Crystal	Symmetry	Case	Functional	Remark	Minimum Sr–O interatomic distance in charge state +2 [Å]	off-center distance of the Sr dopant, charge state +2 [Å]
ZrHfO4	No. 4	Sr substituting for Zr, ordered alloy	DD-RSH-CAM	this charge state isn't settled	2.37	0.53